Computed values

lanthanum lutetium oxide (LaLuO₃) [P2/c, #13]
functional: HISS
remark: doubtful
m_h* (harmonic average over directions): 1.183 m_e